Simulation summary

Zn replacing Hf near the interface of an amorphous HfO₂ layer on amorphous InGa₃Zn₂O₈, 0.1 Å from interface 1 in a-InGa₃Zn₂O₈, coordinated by 6 O by HSE06 (remark: one site in one model; shallow levels aren't counted; includes a wider rearrangement of the stack; its depth differs with its charge) → stable charge with the Fermi level at the VBM of amorphous InGa3Zn2O8 2 e, stable charge with the Fermi level at the CBM of amorphous InGa3Zn2O8 -2 e
O interstitial near the amorphous Al₂O₃/amorphous InGa₃Zn₂O₈ interface, 1.9 Å into the amorphous InGa3Zn2O8 from interface 1, bonded to 2 Ga + 1 Zn at charge +1, bonded to 1 Ga + 1 In + 1 Zn at charge -2 by TASK (remark: one site in one model; shallow levels aren't counted; includes a wider rearrangement of the stack; the defect moves or rebonds away from this site) → stable charge with the Fermi level at the VBM of amorphous InGa3Zn2O8 1 e, stable charge with the Fermi level at the CBM of amorphous InGa3Zn2O8 -2 e